DFT results

- amorphous In-Ga-Zn-O (In:Ga:Zn = 2:1:3), O atom (neighbours Zn at 1.94 Å (which has 4 O), In at 2.04 Å (4 O), In at 2.10 Å (5 O); 3.88 Å from the defect) at interstitial H (charge -1; as H on metal; nearest metals Zn at 1.7 Å, In at 1.8 Å, Zn at 2.7 Å, Zn at 2.8 Å and Zn at 3.0 Å): HSE06 ΔSCF on r²SCAN geometries (remark: not checked against measurements; a learned potential made the glass; usually not the lowest form at this charge; includes a lasting rearrangement of the glass; without the cell's charged background, about 0.2 eV higher per unit of positive charge) core-level O 1s binding-energy shift (relative to its element's mean in the defect-free film) -0.49 eV
- amorphous In-Ga-Zn-O (In:Ga:Zn = 5:1:6), O atom (neighbours Zn at 1.97 Å (which has 4 O), Zn at 1.97 Å (4 O), Zn at 2.03 Å (5 O), In at 2.26 Å (6 O); 3.99 Å from the defect) at an O vacancy holding one H (charge -1; as H on metal; the missing O was bonded to 4 In; nearest metals In at 1.5 Å, In at 2.1 Å, In at 2.2 Å, In at 2.5 Å and Zn at 3.7 Å): LAK ΔSCF on r²SCAN geometries (remark: not checked against measurements; a learned potential made the glass; it may ionize in a larger cell; metals trap two of the electrons, and in HSE06 such forms are almost never as stable as charge +1; without the cell's charged background, about 0.2 eV higher per unit of positive charge) core-level O 1s binding-energy shift (relative to its element's mean in the defect-free film) -0.21 eV
- amorphous In-Ga-O with In:Ga = 2:1, O atom (of a hydroxyl; neighbours In at 2.09 Å (which has 4 O), In at 2.35 Å (7 O), In at 2.53 Å (6 O); H at 0.974 Å; 0.97 Å from the defect) at interstitial H (charge -1; as a hydroxyl; nearest metals Ga at 2.3 Å, In at 2.4 Å, In at 2.5 Å, In at 2.7 Å and In at 2.8 Å): r²SCAN ΔSCF (remark: a learned potential made the glass; it may ionize in a larger cell; metals trap two of the electrons, and in HSE06 such forms are almost never as stable as charge +1; without the cell's charged background, about 0.2 eV higher per unit of positive charge) core-level O 1s binding-energy shift (relative to its element's mean in the defect-free film) 0.87 eV
- orthorhombic Hf0.5Zr0.5O2(100) on amorphous SiO2, O atom (bonded to 2 Zr at 2.12 to 2.29 Å and 2 Hf at 2.16 to 2.18 Å; 2.5 Å from the defect's centre; 5.2 Å into the orthorhombic Hf0.5Zr0.5O2 from the interface) at an O vacancy (charge 0; 4.5 Å into the orthorhombic Hf0.5Zr0.5O2 from the interface) in a stack: r²SCAN ΔSCF on HSE06 geometries (remark: atoms' shifts narrowly missed their lab check; one small model of the interface; the alloy is an ordered stand-in) core-level O 1s binding-energy shift (relative to the same atom without the defect) 0.01 eV
- amorphous In-Ga-Zn-O (In:Ga:Zn = 1:4:1), O atom (neighbours Ga at 1.82 Å (which has 4 O), Ga at 1.88 Å (5 O), Zn at 2.06 Å (5 O)), defect-free, quenched sample 8: HSE06 ΔSCF on r²SCAN geometries (remark: not checked against measurements; a learned potential made the glass) core-level O 1s binding-energy shift (relative to its element's mean in the defect-free film) -0.24 eV
- fluorinated (111) face of bixbyite-structured Y$_2$O$_3$ carrying 3.1 bridging fluorine atoms per square nanometer, O atom (in ClMoO2; bonded to Mo, and to Y of the surface) of reacted MoO2Cl2 (split into ClMoO2 (on O and Y) and Cl (on Y)), coverage 0.52 per nm²: PBEsol ΔSCF on r²SCAN+rVV10 geometries (remark: not checked against measurements; other products may be lower; less sure, as electrons probably drifted into a level that the hole pulls down) core-level O 1s binding-energy shift (relative to O bonded to Mo in gaseous MoO2Cl2) -2.06 eV
- amorphous In-Ga-O with In:Ga = 1:5, O atom (neighbours Ga at 1.83 Å (which has 4 O), Ga at 1.86 Å (4 O), In at 2.15 Å (6 O)), defect-free, quenched sample 6: LAK ΔSCF on r²SCAN geometries (remark: not checked against measurements; a learned potential made the glass) core-level O 1s binding-energy shift (relative to its element's mean in the defect-free film) 0.23 eV
- amorphous Al$_2$O$_3$/amorphous InGa$_3$Zn$_2$O$_8$ heterostructure, O atom (bonded to 3 Al at 1.76 to 2.09 Å; 2.2 Å from the defect's centre; 3.4 Å into the amorphous Al2O3 from the interface) at an O vacancy (charge 0; 1.2 Å into the amorphous Al2O3 from the interface) in a stack: r²SCAN ΔSCF on HSE06 geometries (remark: atoms' shifts narrowly missed their lab check; one small model of the interface; includes a wider rearrangement of the stack; atoms move off their sites) core-level O 1s binding-energy shift (relative to the mean line inside the amorphous Al2O3 without the defect) -0.97 eV
- amorphous La2O3 on amorphous HfO2, O atom (bonded to 4 La at 2.37 to 2.52 Å; 2.7 Å from the defect's centre; 3.1 Å into the amorphous La2O3 from the interface) at an O vacancy (charge +1; spin moment 1 μB; 3.5 Å into the amorphous La2O3 from the interface) in a stack: PBEsol ΔSCF on HSE06 geometries (remark: atoms' shifts narrowly missed their lab check; one small model of the interface; the mean of any spin-split line) core-level O 1s binding-energy shift (relative to the same atom without the defect) 0.06 eV
- amorphous In-Ga-Zn-O (In:Ga:Zn = 1:1:4), O atom (of a hydroxyl; neighbours Zn at 1.98 Å (which has 3 O), Zn at 2.01 Å (4 O), Zn at 2.15 Å (5 O); H at 1.002 Å; 1.0 Å from the defect) at interstitial H (charge -1; as a hydroxyl; nearest metals Zn at 2.3 Å, Zn at 2.7 Å, Zn at 2.7 Å, Ga at 2.8 Å and In at 2.8 Å): r²SCAN ΔSCF (remark: a learned potential made the glass; metals trap two of the electrons, and in HSE06 such forms are almost never as stable as charge +1; includes a lasting rearrangement of the glass; without the cell's charged background, about 0.2 eV higher per unit of positive charge) core-level O 1s binding-energy shift (relative to its element's mean in the defect-free film) 0.87 eV
- m-hafnia, Mg$_{\mathrm{Hf}}$-Cu$_{\mathrm{i}}$ complex, charge -3, atom: O with 1 Cu at 2.01 Å, 2 Hf at 2.07 to 2.09 Å, 1 Mg at 2.09 Å and 1 O at 2.54 Å, 2.0 Å from the defect: PBEsol ΔSCF on r²SCAN geometries (remark: such values missed their lab check) core-level O 1s binding-energy shift (relative to the same site in the perfect crystal) -1.15 eV, core-level O 1s binding-energy shift (relative to the mean over O's sites in the perfect crystal) -1.39 eV
- Al$_2$O$_3$ film on (0001)-oriented 4H-SiC, O atom (bonded to 1 C at 1.44 Å and 1 Al at 1.75 Å with an angle of 138°; 2.4 Å from the defect's centre; 0.5 Å into the amorphous Al2O3 from the interface at the C face (000-1) of 4H-SiC) at an O vacancy (charge -1; spin moment 1 μB; 1.8 Å into the amorphous Al2O3 from the interface at the C face (000-1) of 4H-SiC) in a stack: PBEsol ΔSCF on HSE06 geometries (remark: atoms' shifts narrowly missed their lab check; one small model of the interface; the mean of any spin-split line) core-level O 1s binding-energy shift (relative to the mean line inside the amorphous Al2O3 without the defect) -0.69 eV
- SiO2 on 4H-SiC(1-100), O atom (bonded to 2 Si at 1.64 to 1.75 Å with an angle of 106°; 3.0 Å from the defect's centre; 2.1 Å into the amorphous SiO2 from the interface) at interstitial H (charge -1; 1.2 Å into the amorphous SiO2 from the interface) in a stack: r²SCAN ΔSCF on HSE06 geometries (remark: atoms' shifts narrowly missed their lab check; one small model of the interface; its carriers may lie in a trap of the stack's own; atoms move off their sites; the H stays a proton, with its electrons on the stack's own atoms) core-level O 1s binding-energy shift (relative to the mean line inside the amorphous SiO2 without the defect) -2.46 eV
- adsorbate-free Cu (100) facet, O atom (bonded to C, and to Cu of the surface; accepting an H bond from O) of intact adsorbed acetylacetone (enol), coverage 0.99 per nm²: PBEsol ΔSCF on r²SCAN+rVV10 geometries (remark: not checked against measurements) core-level O 1s binding-energy shift (relative to O bonded to C in gaseous Hacac, after adding the adsorbate-free surface's work function) -1.75 eV
- amorphous In-Ga-Zn-O (In:Ga:Zn = 1:2:1), O atom (neighbours Ga at 1.82 Å (which has 4 O), In at 2.12 Å (6 O), In at 2.19 Å (5 O)), defect-free, quenched sample 8: HSE06 ΔSCF on r²SCAN geometries (remark: not checked against measurements; a learned potential made the glass) core-level O 1s binding-energy shift (relative to its element's mean in the defect-free film) -0.53 eV
- alpha-aluminum oxide (No. 167), Mg$_{\mathrm{Al}}$-Y$_{\mathrm{Al}}$ complex, charge -1, atom: O with 2 Al at 1.79 to 1.87 Å, 1 Mg at 1.97 Å and 1 Y at 2.23 Å, 2.0 Å from the defect: r²SCAN ΔSCF (remark: such values missed their lab check) core-level O 1s binding-energy shift (relative to the perfect crystal) -1.29 eV, initial-state part of the O 1s shift (relative to the perfect crystal) -1.26 eV, final-state (screening) part of the O 1s shift (relative to the perfect crystal) -0.03 eV
- α-cristobalite SiO$_2$ (101) with silanol number α$_{OH}$ = 4.9 nm⁻² (single silanols), O atom (in C10H10O3Y; bonded to O and C; one of 2 alike) of the adsorbed product of the step O-Y(C5H5)2* + O3 → O-Y(C5H5)(C5H5O3)* (earlier: YCp3 binds at O-H and loses Cp as CpH), coverage 0.61 per nm²: HSE06 ΔSCF on r²SCAN+rVV10 geometries (remark: not checked against measurements; the product may have lower forms; less sure, as electrons probably drifted into a level that the hole pulls down) core-level O 1s binding-energy shift (relative to O bonded to O in gaseous O3) -2.81 eV
- bare Ru(0001), O atom (bonded to C and Hf, and to Ru of the surface; one of 3 alike) of intact adsorbed Hf(OtBu)4, coverage 0.63 per nm²: RPBE ΔSCF on r²SCAN+rVV10 geometries (remark: not checked against measurements) core-level O 1s binding-energy shift (relative to O bonded to C and Hf in gaseous Hf(OtBu)4, after adding the adsorbate-free surface's work function) -0.36 eV
- amorphous Al$_2$O$_3$ layer between (110)-oriented tungsten electrodes with an additional 6.2 oxygen atoms per square nanometre, O atom (bonded to 3 Al at 1.78 to 1.92 Å; 2.5 Å from the defect's centre; 3.7 Å into the amorphous Al2O3 from the electrode's outer plane) at an O vacancy (1.4 Å outside the electrode's outer plane) in a stack: LAK ΔSCF on r²SCAN geometries (remark: atoms' shifts narrowly missed their lab check; one small model of the interface; the stack has a lower, rebuilt form; the shift's zero is unsure by a few tenths of an eV) core-level O 1s binding-energy shift (relative to the mean line 3 to 5.5 Å from the metal in the amorphous Al2O3 without the defect) -0.04 eV
- rhombohedral LAO, vanadium replacing Al, charge +2, atom: O with 1 V at 1.87 Å, 1 Al at 1.98 Å and 4 La at 2.56 to 2.94 Å, 1.9 Å from the defect: r²SCAN ΔSCF (remark: such values missed their lab check) core-level O 1s binding-energy shift (relative to the perfect crystal) 0.62 eV, initial-state part of the O 1s shift (relative to the perfect crystal) 1.27 eV, final-state (screening) part of the O 1s shift (relative to the perfect crystal) -0.65 eV
- clean bixbyite In$_2$O$_3$(111) surface, O atom (bonded to H and C, and to In of the surface; donating an H bond to O) of intact adsorbed hexafluoroacetylacetone (enol), coverage 0.56 per nm²: r²SCAN ΔSCF on r²SCAN+rVV10 geometries (remark: not checked against measurements) core-level O 1s binding-energy shift (relative to O bonded to H and C in gaseous Hhfac) -2.42 eV, initial-state part of the O 1s shift (relative to O bonded to H and C in gaseous Hhfac) -0.91 eV, final-state (screening) part of the O 1s shift (relative to O bonded to H and C in gaseous Hhfac) -1.51 eV
- amorphous In-Ga oxide (In:Ga = 1:2), O atom (of a hydroxyl; neighbours Ga at 1.81 Å (which has 4 O), Ga at 2.06 Å (4 O); H at 0.981 Å; 0.98 Å from the defect) at interstitial H (charge -1; as a hydroxyl; nearest metals Ga at 2.4 Å, Ga at 2.5 Å, Ga at 2.7 Å, Ga at 2.8 Å and In at 3.2 Å): r²SCAN ΔSCF (remark: a learned potential made the glass; it may ionize in a larger cell; metals trap two of the electrons, and in HSE06 such forms are almost never as stable as charge +1; without the cell's charged background, about 0.2 eV higher per unit of positive charge) core-level O 1s binding-energy shift (relative to its element's mean in the defect-free film) 0.57 eV
- monoclinic gallium(III) oxide, Be$_{\mathrm{Ga}}$-H$_{\mathrm{i}}$ complex, charge 0, on the Ga site with 4 O at 1.84 to 1.87 Å, atom: O with 1 H at 0.97 Å, 1 Be at 1.94 Å and 2 Ga at 2.08 Å, 1.0 Å from the defect: HSE06 ΔSCF on r²SCAN geometries (remark: such values missed their lab check) core-level O 1s binding-energy shift (relative to the same site in the perfect crystal) 1.66 eV, core-level O 1s binding-energy shift (relative to the mean over O's sites in the perfect crystal) 1.43 eV
- amorphous In-Ga-Zn-O (In:Ga:Zn = 1:3:2), O atom (neighbours Ga at 1.80 Å (which has 4 O), Zn at 1.94 Å (4 O), Zn at 1.98 Å (4 O)), defect-free, quenched sample 8: HSE06 ΔSCF on r²SCAN geometries (remark: not checked against measurements; a learned potential made the glass) core-level O 1s binding-energy shift (relative to its element's mean in the defect-free film) -0.29 eV
- amorphous ZrO$_2$/amorphous Al$_2$O$_3$ heterostructure, O atom (bonded to 2 Al at 1.80 to 1.83 Å and 1 Zr at 2.17 Å; 4.7 Å from the defect's centre; 0.1 Å into the amorphous ZrO2 from the interface) at an O vacancy (charge +2; 0.9 Å into the amorphous Al2O3 from the interface) in a stack: r²SCAN ΔSCF on HSE06 geometries (remark: atoms' shifts narrowly missed their lab check; one small model of the interface; includes a wider rearrangement of the stack; atoms move off their sites) core-level O 1s binding-energy shift (relative to the mean line inside the amorphous ZrO2 without the defect) 1.34 eV
- amorphous Ga-Zn-O with Ga:Zn = 5:1, O atom (neighbours Ga at 1.84 Å (which has 4 O), Ga at 1.86 Å (4 O), Zn at 1.99 Å (4 O)), defect-free, quenched sample 4: r²SCAN ΔSCF (remark: not checked against measurements; a learned potential made the glass) core-level O 1s binding-energy shift (relative to its element's mean in the defect-free film) 0.24 eV
- amorphous In-Ga-Zn-O (In:Ga:Zn = 3:1:1), O atom (of a hydroxyl; neighbours Ga at 2.16 Å (which has 5 O), In at 2.20 Å (6 O), In at 2.20 Å (6 O); H at 0.969 Å; 0.97 Å from the defect) at an O vacancy holding two H (charge +2; as one H on metal and a hydroxyl; the missing O was bonded to 4 In; nearest metals In at 2.1 Å, In at 2.5 Å, In at 2.6 Å, In at 3.1 Å and In at 3.7 Å): HSE06 ΔSCF on r²SCAN geometries (remark: a learned potential made the glass; without the cell's charged background, about 0.2 eV higher per unit of positive charge) core-level O 1s binding-energy shift (relative to its element's mean in the defect-free film) 1.81 eV
- amorphous In-Zn-O with In:Zn = 5:1, O atom (neighbours In at 2.10 Å (which has 5 O), In at 2.14 Å (5 O), In at 2.19 Å (5 O); 3.18 Å from the defect) at an O vacancy (charge +2; the missing O was bonded to 3 In; nearest metals In at 2.3 Å, In at 2.5 Å, In at 3.2 Å, In at 3.6 Å and In at 3.7 Å): HSE06 ΔSCF on r²SCAN geometries (remark: not checked against measurements; a learned potential made the glass; includes a lasting rearrangement of the glass; without the cell's charged background, about 0.2 eV higher per unit of positive charge) core-level O 1s binding-energy shift (relative to its element's mean in the defect-free film) -0.02 eV
- amorphous Al$_2$O$_3$/amorphous InGaZnO$_4$ heterostructure, O atom (bonded to 1 H at 0.96 Å, 1 In at 2.14 Å and 1 Zn at 2.26 Å; bonded to the added H; 4.7 Å into the amorphous InGaZnO4 from the interface) at C on O's site with added H (charge +5; 2.7 Å into the amorphous InGaZnO4 from the interface) in a stack: HSE06 ΔSCF (remark: atoms' shifts narrowly missed their lab check; one small model of the interface; includes a wider rearrangement of the stack; atoms move off their sites) core-level O 1s binding-energy shift (relative to the same atom without the defect) 2.31 eV
- hydroxylated hexagonal La$_2$O$_3$(0001) (10.0 OH/nm²), surface O atom (bonded to H and 3 La; donating an H bond to F; 0.2 Å below the adsorbate-free surface's top heavy atom) beside reacted ClF3 (split into ClF2 (on La) and F (on La)), coverage 0.83 per nm²: HSE06 ΔSCF on r²SCAN+rVV10 geometries (remark: its lab check passed, but had no case like this; one of several forms of this termination; the surface is metastable, as it has a lower form; the substrate's O line converged slowly; other products may be lower; a little less sure, as it converged slowly) core-level O 1s binding-energy shift (relative to the substrate's own line) 1.77 eV
- amorphous Ga-Zn oxide (Ga:Zn = 1:1), O atom (neighbours Ga at 1.88 Å (which has 4 O), Ga at 1.89 Å (4 O), Zn at 1.92 Å (4 O)), defect-free, quenched sample 6: HSE06 ΔSCF on r²SCAN geometries (remark: not checked against measurements; a learned potential made the glass) core-level O 1s binding-energy shift (relative to its element's mean in the defect-free film) 0.21 eV
- amorphous In-Ga-O with In:Ga = 3:1, O atom (neighbours Ga at 1.79 Å (which has 4 O), In at 2.09 Å (6 O), In at 2.17 Å (5 O); 2.4 Å from the defect) at interstitial H (charge -1; as H on metal; nearest metals In at 1.7 Å, In at 2.1 Å, In at 2.9 Å, Ga at 3.0 Å and In at 3.6 Å): r²SCAN ΔSCF (remark: not checked against measurements; a learned potential made the glass; usually not the lowest form at this charge; includes a lasting rearrangement of the glass; without the cell's charged background, about 0.2 eV higher per unit of positive charge) core-level O 1s binding-energy shift (relative to its element's mean in the defect-free film) 0.18 eV